r2SCAN gives UAu₂Al₂(112) (space group P4/nmm, No. 129) a r2SCAN E_ads(NH₃, molecular) of -1.14 eV.
r2SCAN predicts that HfMoO5 (space group Pnma) has a weighted surface energy γ̄ (Wulff shape) of 0.53 J/m^2, a surface area fraction of the dominant form on the equilibrium crystal shape of 56 %, a flatness of the Wulff construction of 1.08, a degree of elongation of the equilibrium particle shape of 1.3, an equilibrium morphology sphericity of 0.84 and a formation energy of a 5 nm nanoparticle of -2.658 eV atom⁻¹.